Calculated properties

formula	space group	functional	result
Rh	Fm-3m	MS2	density of states within about 0.2 eV of the Fermi level 1.137 states/eV per atom; mean Fermi velocity 6.564 10⁵ m/s
luzonite-type In3GaAs4	P-43m	PBE+D3	volume 27.7 Å³/atom